Computed values

PBEsol predicts that the (0001) face of Au₂Cu₃ in R3̄m, #166 (3.6 Å slab) has a surface energy of 1.50 J/m². When Cu0.6Au0.4 (alloy) is measured, the mean surface energy is 0.93 J/m² (1123 K).
MACE-MPA-0 (machine-learned potential) predicts that the (001) surface of Ti3Ni2Si4 in C2/m (6.8 Å film) has a surface energy of 2.25 J/m².
r2SCAN gives Mg₁₀LaPd₂ in Fmmm, #69 a lattice constant a of 5.724 Å, a lattice constant b of 13.73 Å and a lattice constant c of 14.49 Å.
rVV10 gives substitutional Ag on the Ru site (Ag_Ru) in Ru₂Al₃ in I4/mmm, #139 (1/10 substitution) a density of states within about 0.4 eV of the Fermi level of 0.262 states/eV per atom.